DFT results

r2SCAN+rVV10 predicts that TiO2 (anatase) with mixed substitutional and interstitial Zn doping (1 in place of Ti and 1 interstitial per 8 f.u.) (lowest arrangement found, stress-free, space group P1, the ideal anatase cell's axes a ≤ b) (remark: not checked against measurements) has a lattice parameter a of 3.812 angstrom, a unit-cell edge length b of 3.905 angstrom, a lattice parameter c of 9.423 angstrom, a V_cell/Z of 35.07 Å³ and a largest departure of a unit-cell angle from 90° of 0.3 degrees.